Simulation summary

Ag7Pd5Sr (space group Imm2, orthorhombic)
functional: r²SCAN
Sr-4d N(E_F) per eV per Sr atom: 0.19
Pd-4d N(E_F) per eV per Pd atom: 0.41
Ag-4d N(E_F) per eV per Ag atom: 0.043

AuY3Se2 (space group Immm, orthorhombic)
functional: r2SCAN+rVV10
Y-4d N(E_F) per eV per Y atom: 1.10
Au-5d N(E_F) per eV per Au atom: 0.11
Se-4p N(E_F) per eV per Se atom: 0.095